Relaxed structures from a DFT study of Mg on Zn's site at the S core of the 30° Shockley partial in ZnS (F-43m)

They can include metastable forms and reference structures, such as a clean host or a free molecule. Learned potentials proposed many of the starting structures, and made any amorphous part.

The defect in the dipole's cell (MgS288Zn287, charge +2), relaxed in r2SCAN:
576
Lattice="20.4859 -18.6917 0.9476 19.2474 18.6917 -1.1336 0 0 15.2456" pbc="T T T"
Zn 12.668 9.684 -0.464
Zn 25.898 9.76 -0.527
S 12.691 12.038 -0.463
S 25.898 12.079 -0.49
S 21.551 5.835 -0.364
Zn 17.111 6.582 -0.364
Zn 23.731 6.638 -0.424
S 17.096 8.919 -0.4
S 23.711 8.96 -0.443
Zn 19.297 9.705 -0.394
S 19.308 12.04 -0.377
Zn 14.91 12.799 -0.39
Zn 21.506 12.836 -0.403
Zn 21.619 3.51 -0.278
S 21.538 15.168 -0.34
Zn 17.177 15.935 -0.302
S 24.028 -0.398 -0.067
Zn 13.207 0.34 -0.053
Zn 19.641 0.392 -0.074
Zn 26.157 0.444 -0.101
S 17.473 -0.407 -0.043
S 22.013 -3.5 0.102
Zn 17.606 -2.736 0.114
Zn 24.206 -2.736 0.118
S 15.433 -3.541 0.21
S 28.752 -3.439 0.219
Zn 15.467 -5.867 0.27
Zn 28.737 -5.822 0.304
Zn 11.071 -2.902 0.334
S 13.287 -6.681 0.406
Zn 30.992 -2.774 0.539
Zn 8.853 -5.857 0.553
S 8.857 -3.528 0.616
S 35.442 -3.547 0.626
Zn 4.484 -2.718 0.747
S 31.182 -0.397 0.809
S 37.776 -0.415 0.759
Zn 8.906 0.398 0.756
Zn 35.607 0.381 0.804
S 4.544 -0.383 0.867
Zn 2.381 0.416 0.918
S 35.744 2.711 0.986
S 9.337 2.665 1.123
Zn 4.794 3.536 1.088
Zn 31.469 3.605 1.115
S 31.445 5.902 1.187
Zn 7.102 6.617 1.226
Zn 29.258 0.632 1.32
S 29.254 2.877 1.349
S 11.556 5.748 1.394
Zn 27.018 6.691 1.356
S 13.772 8.9 1.448
S 27.011 8.998 1.368
Zn 24.803 12.86 1.428
Zn 11.61 3.38 1.473
S 18.24 5.821 1.548
S 24.85 5.862 1.48
Zn 13.767 6.548 1.489
Zn 20.433 6.609 1.54
S 20.41 8.938 1.51
Zn 15.982 9.681 1.503
Zn 22.603 9.734 1.469
S 16.005 12.026 1.516
S 22.609 12.062 1.492
Zn 18.213 12.813 1.534
S 16.138 2.701 1.621
S 22.735 2.721 1.639
Zn 18.325 3.49 1.64
Zn 24.886 3.546 1.557
S 18.26 15.152 1.598
Zn 20.467 15.957 1.58
S 20.735 -0.399 1.85
S 27.328 -0.38 1.832
Zn 16.336 0.376 1.835
Zn 22.9 0.399 1.823
S 14.167 -0.43 1.898
S 23.064 -15.944 2.019
S 18.697 -3.508 2.035
S 25.361 -3.483 2.041
Zn 20.884 -2.73 1.999
Zn 18.702 -15.176 2.059
S 18.762 -12.846 2.131
S 25.364 -12.82 2.102
Zn 20.966 -12.053 2.097
S 20.988 -9.718 2.123
Zn 23.191 -8.94 2.12
S 23.189 -6.598 2.092
Zn 18.756 -5.839 2.106
Zn 25.392 -5.836 2.125
Zn 14.295 -2.757 2.093
Zn 27.569 -2.747 2.088
Zn 14.41 -12.041 2.225
S 27.617 -9.724 2.178
Zn 16.59 -8.945 2.183
S 16.563 -6.62 2.182
S 29.849 -6.603 2.228
S 14.392 -9.728 2.283
Zn 29.831 -8.967 2.278
Zn 12.162 -5.877 2.295
S 12.132 -3.566 2.266
Zn 9.968 -8.937 2.393
S 9.956 -6.623 2.441
Zn 32.076 -5.881 2.386
S 32.113 -3.52 2.447
Zn 34.354 -2.772 2.535
S 5.583 -3.507 2.624
Zn 7.779 -2.706 2.553
S 7.827 -0.382 2.653
S 34.486 -0.425 2.698
Zn 32.357 0.43 2.738
Zn 38.876 0.39 2.677
S 1.319 -0.396 2.825
Zn 5.677 0.421 2.752
Zn 34.696 3.524 2.902
S 5.929 2.749 2.969
S 32.482 2.74 3.004
Zn 8.187 3.461 3.036
S 8.218 5.814 3.123
Zn 30.348 6.688 3.106
S 10.453 8.919 3.243
Zn 28.118 3.647 3.266
S 28.141 5.935 3.25
Zn 10.443 6.558 3.283
Zn 12.668 9.681 3.347
Zn 25.897 9.762 3.285
S 12.691 12.035 3.348
S 25.895 12.078 3.321
S 12.775 2.674 3.413
S 14.908 5.806 3.407
S 21.55 5.833 3.449
Zn 17.113 6.584 3.447
Zn 23.73 6.638 3.389
S 17.099 8.922 3.411
S 23.711 8.959 3.369
Zn 19.3 9.709 3.417
S 19.316 12.045 3.434
Zn 14.91 12.798 3.422
Zn 21.517 12.841 3.406
S 26.007 2.752 3.468
Zn 14.973 3.47 3.496
Zn 21.616 3.507 3.538
S 21.563 15.175 3.47
Zn 17.179 15.933 3.511
S 10.941 -0.528 3.616
S 19.441 2.711 3.561
S 24.027 -0.398 3.742
Zn 19.598 0.385 3.735
Zn 26.156 0.447 3.709
S 17.419 -0.401 3.769
Zn 12.998 0.356 3.799
Zn 21.983 -15.164 3.932
S 22.012 -3.501 3.913
Zn 17.564 -2.728 3.926
Zn 24.205 -2.736 3.929
S 19.776 -15.968 3.957
S 22.059 -12.83 3.998
Zn 17.682 -12.056 4.045
Zn 24.268 -12.046 4.01
S 24.302 -9.705 4.028
Zn 19.886 -8.946 4.031
S 19.868 -6.612 4.011
S 26.526 -6.584 4.04
Zn 22.065 -5.839 3.993
S 15.379 -3.508 4.021
S 28.753 -3.439 4.03
S 15.478 -12.846 4.119
S 17.686 -9.729 4.08
Zn 26.513 -8.94 4.075
Zn 15.442 -5.834 4.083
Zn 28.738 -5.823 4.117
Zn 13.281 -8.927 4.188
S 13.248 -6.608 4.216
Zn 11.019 -2.714 4.196
S 11.077 -9.696 4.288
Zn 8.847 -5.846 4.361
S 8.841 -3.535 4.426
S 35.443 -3.548 4.438
Zn 30.993 -2.774 4.351
Zn 4.517 -2.712 4.551
S 31.181 -0.397 4.619
S 37.776 -0.417 4.574
Zn 9.098 0.38 4.582
Zn 35.608 0.38 4.616
S 4.621 -0.376 4.67
Zn 2.441 0.409 4.727
S 35.745 2.709 4.795
Zn 4.824 3.526 4.879
Zn 31.469 3.61 4.925
S 9.315 2.703 4.957
S 31.444 5.907 4.996
Zn 7.11 6.616 5.02
Zn 29.258 0.635 5.129
S 29.254 2.88 5.159
Zn 11.564 3.411 5.246
S 11.556 5.774 5.21
Zn 27.019 6.695 5.167
S 27.012 9.002 5.18
Zn 24.809 12.867 5.24
S 24.851 5.863 5.291
Zn 13.769 6.554 5.302
S 13.776 8.905 5.261
S 20.41 8.938 5.321
Zn 15.985 9.684 5.314
Zn 22.603 9.737 5.28
S 16.01 12.028 5.327
S 22.614 12.066 5.305
Zn 18.218 12.815 5.343
S 16.111 2.703 5.424
Zn 24.886 3.547 5.369
S 18.236 5.818 5.361
Zn 20.428 6.607 5.352
S 18.27 15.154 5.407
Zn 20.479 15.958 5.385
S 22.735 2.719 5.451
Zn 18.303 3.486 5.45
S 20.728 -0.402 5.646
S 27.328 -0.378 5.641
Zn 22.895 0.396 5.627
S 14.101 -0.401 5.742
Zn 16.282 0.378 5.661
S 23.089 -15.947 5.823
S 18.686 -3.509 5.832
Zn 20.874 -2.732 5.804
Zn 18.704 -15.178 5.87
S 18.764 -12.848 5.941
S 25.374 -12.826 5.909
Zn 20.968 -12.054 5.908
S 20.99 -9.719 5.932
Zn 23.193 -8.94 5.931
S 23.19 -6.599 5.902
Zn 18.75 -5.839 5.911
Zn 25.393 -5.836 5.935
S 25.362 -3.483 5.85
Zn 14.25 -2.723 5.921
Zn 27.569 -2.746 5.898
Zn 14.407 -12.026 6.03
S 27.62 -9.724 5.984
Zn 16.587 -8.94 5.987
S 16.556 -6.616 5.979
S 29.851 -6.608 6.038
S 14.385 -9.711 6.078
Zn 29.837 -8.975 6.084
Zn 12.133 -5.805 6.127
S 12.068 -3.483 6.136
Zn 9.967 -8.925 6.206
Zn 32.076 -5.883 6.197
S 9.948 -6.612 6.256
S 32.113 -3.521 6.258
Zn 34.354 -2.773 6.346
S 5.599 -3.497 6.443
Zn 7.806 -2.711 6.36
S 7.947 -0.378 6.474
S 34.484 -0.425 6.509
Zn 32.356 0.43 6.547
Zn 38.892 0.389 6.483
S 1.341 -0.395 6.623
Zn 5.766 0.415 6.563
Zn 34.696 3.524 6.709
S 5.932 2.749 6.781
S 32.481 2.74 6.813
Zn 8.168 3.503 6.836
S 8.212 5.846 6.936
Zn 30.348 6.687 6.916
Zn 28.118 3.646 7.077
S 28.141 5.934 7.061
Zn 10.443 6.565 7.1
S 10.455 8.926 7.057
Zn 25.897 9.764 7.096
S 25.895 12.081 7.137
S 12.735 2.658 7.191
S 14.899 5.792 7.221
Zn 23.728 6.638 7.199
S 17.096 8.916 7.223
S 23.711 8.96 7.18
Zn 12.669 9.682 7.16
Zn 19.297 9.706 7.227
S 12.693 12.037 7.16
S 19.316 12.043 7.245
Zn 14.911 12.798 7.232
Zn 21.516 12.841 7.217
S 26.008 2.751 7.278
Zn 14.942 3.45 7.301
Zn 21.613 3.507 7.346
S 21.549 5.833 7.26
Zn 17.103 6.576 7.258
S 21.565 15.175 7.281
Zn 17.181 15.934 7.317
S 19.437 2.71 7.366
S 24.028 -0.399 7.546
Zn 19.609 0.384 7.535
Zn 26.156 0.446 7.517
S 17.436 -0.408 7.559
Zn 12.942 0.344 7.633
Zn 21.992 -15.168 7.732
S 22.012 -3.502 7.715
Zn 17.561 -2.735 7.729
Zn 24.205 -2.737 7.737
S 19.783 -15.969 7.765
S 22.063 -12.833 7.807
Zn 24.273 -12.05 7.814
S 24.303 -9.707 7.838
Zn 19.886 -8.947 7.838
S 19.869 -6.614 7.813
Zn 22.065 -5.84 7.801
S 15.378 -3.52 7.816
S 28.752 -3.439 7.84
S 15.478 -12.847 7.917
Zn 17.683 -12.059 7.852
S 17.687 -9.732 7.881
Zn 26.514 -8.941 7.882
S 26.526 -6.585 7.85
Zn 15.443 -5.843 7.885
Zn 28.738 -5.822 7.924
Zn 13.279 -8.928 7.989
S 13.245 -6.608 8.014
S 11.077 -9.697 8.098
Zn 11.022 -2.705 8.108
Zn 8.848 -5.845 8.178
S 35.445 -3.547 8.248
Zn 30.992 -2.774 8.161
S 8.846 -3.532 8.256
Zn 4.519 -2.71 8.361
S 31.18 -0.397 8.43
S 37.779 -0.416 8.375
Zn 9.029 0.412 8.412
Zn 35.609 0.382 8.423
S 4.644 -0.374 8.465
Zn 2.455 0.406 8.527
S 11.076 -0.495 8.605
S 35.747 2.711 8.603
Zn 4.81 3.526 8.68
Zn 31.468 3.605 8.735
S 9.266 2.731 8.765
S 31.444 5.9 8.804
Zn 7.102 6.627 8.835
Zn 29.255 0.631 8.939
S 29.253 2.877 8.969
Zn 11.53 3.379 9.027
S 11.549 5.754 9.026
Zn 27.018 6.69 8.978
S 27.01 8.997 8.991
S 24.85 5.862 9.101
Zn 13.759 6.543 9.112
S 13.772 8.896 9.073
S 20.407 8.936 9.132
Zn 15.981 9.678 9.125
Zn 22.6 9.734 9.091
S 16.007 12.023 9.138
S 22.608 12.063 9.117
Zn 24.802 12.862 9.052
S 16.116 2.69 9.224
Zn 24.887 3.547 9.179
S 18.233 5.816 9.171
Zn 20.426 6.606 9.162
Zn 18.214 12.812 9.153
S 18.264 15.152 9.217
Zn 20.471 15.957 9.192
S 22.736 2.72 9.259
Zn 18.304 3.485 9.256
S 20.742 -0.402 9.447
Zn 22.906 0.397 9.434
S 27.325 -0.381 9.451
Zn 16.36 0.367 9.473
S 23.081 -15.95 9.633
S 18.698 -3.515 9.629
Zn 20.883 -2.733 9.608
S 14.216 -0.447 9.558
Zn 18.707 -15.178 9.676
S 18.764 -12.847 9.75
S 25.37 -12.826 9.719
Zn 20.969 -12.055 9.716
S 20.989 -9.719 9.742
Zn 23.193 -8.942 9.741
S 23.189 -6.599 9.713
Zn 18.756 -5.845 9.717
Zn 25.392 -5.838 9.746
S 25.36 -3.484 9.66
Zn 14.297 -2.758 9.745
Zn 27.568 -2.748 9.709
Zn 14.409 -12.044 9.832
S 27.617 -9.715 9.798
Zn 16.592 -8.953 9.792
S 16.565 -6.631 9.775
S 29.849 -6.599 9.848
S 14.392 -9.732 9.869
Zn 29.832 -8.963 9.891
Zn 9.967 -8.938 10.019
Zn 12.158 -5.872 9.955
Zn 32.076 -5.879 10.007
S 12.124 -3.56 10.007
S 9.952 -6.625 10.07
S 32.114 -3.518 10.069
Zn 34.354 -2.772 10.155
Zn 7.787 -2.718 10.172
S 5.586 -3.502 10.262
S 7.888 -0.385 10.331
S 34.486 -0.424 10.317
Zn 38.885 0.39 10.286
S 1.332 -0.395 10.417
Zn 5.711 0.414 10.399
Zn 32.356 0.428 10.357
Zn 34.696 3.521 10.519
S 5.891 2.748 10.595
S 32.481 2.738 10.624
Zn 8.113 3.51 10.638
Zn 30.345 6.671 10.727
S 8.202 5.848 10.752
Zn 28.117 3.64 10.888
S 28.138 5.927 10.872
Zn 10.432 6.582 10.898
S 10.449 8.938 10.863
Zn 25.895 9.756 10.906
S 25.89 12.073 10.948
S 12.741 2.588 10.975
S 14.891 5.775 11.032
Zn 23.73 6.636 11.009
S 17.091 8.909 11.034
S 23.708 8.957 10.991
Zn 12.668 9.685 10.968
Zn 19.292 9.701 11.038
S 12.691 12.039 10.97
Zn 14.91 12.799 11.042
Zn 21.506 12.836 11.028
S 26.006 2.749 11.09
Zn 14.948 3.431 11.098
S 21.55 5.835 11.07
Zn 17.097 6.568 11.069
S 19.308 12.038 11.057
S 21.544 15.17 11.093
Zn 17.177 15.935 11.128
S 19.445 2.712 11.173
Zn 21.619 3.51 11.156
Zn 19.657 0.39 11.349
Zn 26.156 0.444 11.33
S 17.499 -0.416 11.372
S 24.027 -0.399 11.36
Zn 21.989 -15.167 11.543
S 22.012 -3.501 11.528
Zn 17.607 -2.743 11.539
Zn 24.205 -2.737 11.548
Zn 13.143 0.345 11.452
S 19.78 -15.967 11.576
S 22.06 -12.831 11.618
Zn 24.271 -12.049 11.625
Zn 19.884 -8.947 11.649
S 19.867 -6.613 11.626
Zn 22.064 -5.839 11.612
S 15.438 -3.559 11.62
S 15.477 -12.85 11.73
Zn 17.681 -12.06 11.662
S 17.684 -9.732 11.695
S 24.302 -9.707 11.65
Zn 26.513 -8.941 11.699
S 26.525 -6.584 11.664
Zn 15.471 -5.88 11.695
Zn 28.737 -5.822 11.738
S 28.752 -3.438 11.652
Zn 13.296 -8.996 11.793
S 13.288 -6.688 11.812
S 11.077 -9.714 11.909
Zn 8.844 -5.872 11.988
Zn 11.042 -2.9 11.953
Zn 30.992 -2.774 11.973
S 8.829 -3.546 12.074
S 35.442 -3.546 12.058
Zn 4.492 -2.715 12.173
S 31.182 -0.398 12.242
S 37.776 -0.415 12.183
Zn 35.607 0.382 12.233
S 4.58 -0.378 12.28
Zn 2.405 0.412 12.337
Zn 8.818 0.397 12.297
S 35.744 2.711 12.417
Zn 4.799 3.533 12.506
Zn 31.468 3.6 12.547
S 9.177 2.682 12.563
S 31.444 5.896 12.618
S 10.965 -0.566 12.687
Zn 7.101 6.62 12.658
Zn 29.256 0.629 12.753
S 29.253 2.874 12.782
S 11.547 5.816 12.829
Zn 27.017 6.684 12.789
S 27.006 8.991 12.802
Mg 11.525 3.362 12.914
S 24.849 5.86 12.913
Zn 13.769 6.562 12.921
S 13.777 8.91 12.883
S 20.405 8.935 12.944
Zn 15.986 9.685 12.936
Zn 22.598 9.729 12.903
S 16.006 12.028 12.949
S 22.599 12.056 12.928
Zn 24.791 12.846 12.864
S 16.124 2.695 13.035
Zn 24.888 3.545 12.991
S 18.235 5.818 12.981
Zn 20.429 6.606 12.973
Zn 18.213 12.814 12.966
S 18.257 15.152 13.029
Zn 20.462 15.958 13.008
S 22.737 2.72 13.071
Zn 18.317 3.489 13.063
S 14.289 -0.473 13.318
S 20.749 -0.4 13.277
S 27.325 -0.381 13.265
Zn 16.429 0.384 13.262
Zn 22.912 0.399 13.254
Zn 20.893 -2.731 13.427
S 23.069 -15.947 13.451
Zn 18.703 -15.176 13.489
S 25.366 -12.823 13.535
Zn 20.966 -12.053 13.528
S 23.186 -6.598 13.525
Zn 18.762 -5.845 13.535
S 18.709 -3.514 13.457
S 25.358 -3.483 13.474
Zn 14.363 -2.803 13.53
Zn 27.567 -2.748 13.521
S 18.761 -12.845 13.563
S 20.986 -9.717 13.555
S 27.617 -9.721 13.614
Zn 16.593 -8.958 13.611
Zn 23.19 -8.94 13.553
S 16.572 -6.634 13.605
Zn 25.39 -5.836 13.559
Zn 14.412 -12.054 13.651
S 14.395 -9.744 13.699
Zn 29.833 -8.969 13.707
S 29.849 -6.603 13.661
Zn 12.186 -6.002 13.738
S 12.225 -3.7 13.743
Zn 9.964 -8.957 13.829
Zn 32.075 -5.88 13.819
S 9.953 -6.642 13.878
S 32.113 -3.519 13.881
Zn 7.74 -2.752 13.996
Zn 34.354 -2.772 13.967
S 5.552 -3.52 14.07
S 34.488 -0.424 14.13
Zn 38.87 0.391 14.101
S 1.314 -0.394 14.238
S 7.733 -0.417 14.16
Zn 5.594 0.436 14.221
Zn 32.357 0.428 14.171
Zn 34.696 3.522 14.335
S 32.481 2.738 14.438
S 5.885 2.753 14.425
Zn 8.125 3.487 14.491
Zn 30.346 6.672 14.54
S 8.208 5.827 14.571
Zn 28.117 3.64 14.7
S 28.138 5.928 14.684
Zn 10.435 6.578 14.726
S 10.449 8.933 14.684
S 11.052 -0.586 14.822
S 14.907 5.798 14.839
S 12.829 2.617 14.893
S 26.006 2.749 14.903
Zn 15.013 3.465 14.939
S 19.444 2.714 14.987
S 19.773 -15.966 15.389
Zn 21.98 -15.163 15.361
S 22.057 -12.828 15.431
Zn 24.266 -12.047 15.441
S 19.868 -6.612 15.446
Zn 22.065 -5.839 15.427
Zn 17.681 -12.059 15.479
S 17.684 -9.731 15.516
S 24.3 -9.705 15.462
Zn 19.884 -8.946 15.465
Zn 26.512 -8.94 15.512
S 26.525 -6.584 15.475
S 15.477 -12.849 15.552
Zn 13.297 -8.991 15.623
S 11.079 -9.713 15.722
